{"compound": "interstitial O₂ molecule in InGaZnO₄ (amorphous)", "system": "site: beside a void, form at q = 0: triplet O₂, metal bonds: none on either O", "method": "DFT (r2SCAN)", "remark": "a learned potential made the glass; not checked against measurements, and a related check on crystals missed; one site in one model; includes a lasting rearrangement of the glass", "effective two-electron correlation energy (U_eff) [eV]": 0.02}
{"compound": "C on Si's site near the interface of SiO2 on 4H-SiC(1-100)", "system": "1.1 Å into the 4H-SiC from interface 1, at a site bonded to 3 C + 1 O", "method": "hybrid DFT (HSE06)", "remark": "one site in one model; this method missed its lab check", "effective electron correlation energy, U_eff, of the defect in charge state 0 [eV]": 3.85, "effective electron correlation energy, U_eff, of the defect in charge state -1 [eV]": -0.32}
{"compound": "oxygen vacancy near the SiO₂/Si(001) interface", "system": "0.2 Å into the Si from interface 2, at a site bonded to 2 Si", "method": "hybrid DFT (HSE06)", "remark": "one site in one model; this method missed its lab check", "effective electron correlation energy, U_eff, of the defect in charge state +1 [eV]": -0.96}
{"compound": "N on O's site in amorphous In-Ga-Zn oxide (In:Ga:Zn = 1:2:1)", "system": "at an O site originally bonded to Ga at 1.85 Å, Ga at 1.86 Å, In at 2.22 Å", "method": "HISS", "remark": "a learned potential made the glass; not checked against measurements, and a related check on crystals missed; a single hole may be bound too weakly; one site in one model; includes a lasting rearrangement of the glass", "effective two-electron correlation energy (U_eff) [eV]": 0.53}
{"compound": "one N atom replacing one O atom in amorphous In-Zn oxide (In:Zn atomic ratio 1:1)", "system": "O site originally coordinated by three Zn at 1.92, 1.96 and 2.04 Å and one In at 2.21 Å", "method": "DD-PBE0", "remark": "a learned potential made the glass; not checked against measurements, and a related check on crystals missed; a single hole may be bound too weakly; one site in one model; includes a lasting rearrangement of the glass", "effective two-electron correlation energy (U_eff) [eV]": -0.57}
{"compound": "an interstitial O2 molecule in amorphous In-Ga-Zn oxide (In:Ga:Zn = 1:3:2)", "system": "mean over sites beside voids", "method": "HISS", "remark": "a learned potential made the glass; not checked against measurements, and a related check on crystals missed", "effective two-electron correlation energy (U_eff) [eV]": 0.20}
{"compound": "near-interface N vacancy in SiO₂/GaN(11̄00)", "system": "0.6 Å from interface 2 on the GaN side, at a site with 3 Ga and 1 Si nearest neighbours", "method": "hybrid DFT (HSE06)", "remark": "one site in one model; the defect moves or rebonds away from this site; this method missed its lab check", "effective electron correlation energy, U_eff, of the defect in charge state 0 [eV]": -0.16}